When CH₃CH(CH₃)NCCH₃ adsorbed on the Ni/Si termination of NiSi(111) is calculated with RPBE//rev-vdW-DF2 (remark: the same calculation in rev-vdW-DF2 missed its lab check), the formation energy relative to CH₄(g), NH₃(g) and H₂(g) is 4.75 eV.
When the gas-phase dissociation NbFCl2 → NbFCl + Cl is calculated with B2GP-PLYP-D3(BJ)//ωB97X-D3(BJ) (remark: not checked against measurements), the dissociation energy at 0 K is 4.40 eV.
When the etch step (*O)3HfF + HF(g) + H2O(g) → (*O)2HfF2···*OH + H2O(g) (HF adding across the Hf-O back bond, with H2O as the proton's relay; Hf in place of the reacting Si atom) on single-silanol-terminated (101) surface of α-cristobalite SiO₂ with a hydroxyl density of 4.9 nm⁻² (A_cell = 1.63 nm²) is calculated with RPBE//r2SCAN+rVV10 (remark: not checked against measurements), the net energy change from isolated reactants to isolated products is -0.52 eV, the reaction energy E_rxn (separated reactants to separated products, best of the sites sampled) is -0.91 eV and the energy of the adsorbed products relative to the separated reactants is -1.02 eV.
When F on C's site in 4H-SiC (P63mc) (on the hexagonal site of C, net spin 1 μB at charge 0 and 0 μB at charge -1, in a metastable form at charge 0) is calculated with HSE06 (remark: such values missed their lab check), the reorganisation energy λ for q = 0, starting at the q = -1 equilibrium geometry is 0.52 eV, the Huang–Rhys factor in charge state 0, starting from the geometry of charge state -1 is 9.4, the effective phonon frequency ħΩ for charge state 0 in the 0/-1 configuration coordinate diagram is 50 meV, the reorganisation energy λ for q = -1, starting at the q = 0 equilibrium geometry is 0.39 eV, the Huang–Rhys factor in charge state -1, starting from the geometry of charge state 0 is 6.4 and the effective phonon frequency ħΩ for charge state -1 in the 0/-1 configuration coordinate diagram is 53 meV.
When the reaction MoOBr4* → MoBr4* + O* on Mo(321) is calculated with optB88-vdW//rev-vdW-DF2 (remark: this method puts whole depositions too far uphill), the reaction energy at infinite separation of the adsorbed species is -1.60 eV.
We ran ωB97M-V//r2SCAN+rVV10 on the reaction O-H* + O-SiH2(NHtBu)* → (O)2SiH2* + tBuNH2 (later ligand exchange; following O-H* + SiH2(NHtBu)2 → O-SiH2(NHtBu)* + tBuNH2; the grafted Si is bonded to one O of the surface) on amorphous InGaZnO4 with 6.9 OH per nm² (1.16 nm² cell) (remark: not checked against measurements; may be largely strain; one patch of a glass that a learned potential made) and found that its energy change of reaction up to the adsorbed products is 0.56 eV.
When B2 IrLu (relaxed using the r2SCAN functional) is calculated with PBEsol + Boltzmann transport with a constant mean free path (remark: not checked against measurements), the orbital contribution to the transverse MR ratio (3-axis avg., B·λ = 100 T·nm) is 5.8 %, the orbital contribution to the transverse MR ratio (3-axis avg., B·λ = 1000 T·nm) is 95 %, the orbital LMR at B × MFP = 100 T nm (mean of three axes) is 0.41 % and the orbital LMR at B × MFP = 1000 T nm (mean of three axes) is 2.5 %.
When one Cl2 molecule in fluorosilicate glass (SiOF) with 7 atomic percent fluorine (model composition Si₃₆F₈O₆₈) is calculated with transition-state theory on r2SCAN+rVV10 (remark: not checked against measurements; the glass is a bond-switching model; may hold only below about 10^4 Pa; uncertain by an order of magnitude or more; a real film may be far more permeable), the 5-cell median of log₁₀ permeability at 25 °C in the dilute limit, with permeability in mol·m/(m²·s·Pa) is -32.4.
When the gas-phase dissociation SnCl3(OPh) → SnCl3 + OPh is calculated with PBE0-D3(BJ)//ωB97X-D3(BJ) (remark: not checked against measurements), the dissociation energy at 0 K is 2.17 eV.
We ran r2SCAN+rVV10 on a surface Cl atom (bonded to Si; 1.7 Å below the adsorbate-free surface's top heavy atom) beside intact adsorbed RuO4 on Si(100)-(2×1), with one Cl on each dimer atom (coverage 0.85 per nm²) (remark: at best metastable, as a reacted form is lower; a bond of the surface opens) and found that its Cl–Si bond length is 2.11 angstrom.
We ran HSE06 ΔSCF on r2SCAN+rVV10 geometries on a Zr atom (in Cl3Zr; bonded to 3 Cl, and to 3 O of the surface) of the adsorbed product of the step O-H* + ZrCl4 → O-ZrCl3* + HCl on hydroxylated alpha-phase Al₂O₃ (0001) with 15.3 × 10¹⁴ bridging OH groups per cm² (coverage = 0.73/nm2) (remark: its lab check passed, but had no case like this; its calibration, in a metal, may not carry over; the product may have lower forms; less sure for a transition metal in a compound) and found that its binding energy E_b of the zirconium 3d5/2 level with respect to the vacuum level of the surface without adsorbates (calibrated to one measured line) is 186.32 eV.
When a 5-layer stack of MoS2 in AbA CaC BcB CbC BcB stacking (stacking sequence read from the bottom up, capital letters denote anions) is calculated with r2SCAN+rVV10 (remark: not checked against measurements), the E_b per interface is 22.24 meV/Å^2, the potential step (top vacuum minus bottom vacuum) is 112.3 mV and the P_2D (out of plane, positive upward) is 0.994 pC/m.